{"formula": "pristine (0001) facet of α-phase Al2O3", "case": "Ta atom (bonded to 5 N) of intact adsorbed Ta(NMe2)5, at a coverage of 0.73/nm²", "xc": "r2SCAN ΔSCF on r2SCAN+rVV10 geometries", "remark": "its lab check passed, but had no case like this; partly dissociated, with a bond stretched by over 18%; its calibration, in a metal, may not carry over; at best metastable, as a reacted form is lower; less sure for a transition metal in a compound", "EB(Ta 4f7/2) (adsorbate-free surface E_vac = 0, calibrated to one experimental line) [eV]": 30.73}